First-principles data

Calculations on the reaction MoOCl4(g) + 3 H2(g) → Mo(s) + 4 HCl(g) + H2O(g) with rev-vdW-DF2 (remark: this method missed its lab check, putting depositions too far uphill) yield an electronic contribution to the reaction energy of 0.80 eV, a Gibbs free energy change at 200 °C for gaseous reactants and products each at 1 bar of 0.15 eV, a Gibbs free energy change at 300 °C for gaseous reactants and products each at 1 bar of -0.02 eV and a Gibbs free energy change at 400 °C for gaseous reactants and products each at 1 bar of -0.19 eV.
With r2SCAN+rVV10//rev-vdW-DF2, we obtain for the reaction Ru(CH3)Cp(CO)2(g) + 6 NH3(g) → Ru(s) + 6 HCN(g) + 2 CO(g) + 10 H2(g) (remark: this method missed its lab check, putting depositions too far uphill) an electronic contribution to the reaction energy of 15.85 eV, a Gibbs free energy change at 200 °C for gaseous reactants and products each at 1 bar of 6.44 eV, a Gibbs free energy change at 300 °C for gaseous reactants and products each at 1 bar of 4.97 eV and a Gibbs free energy change at 400 °C for gaseous reactants and products each at 1 bar of 3.49 eV.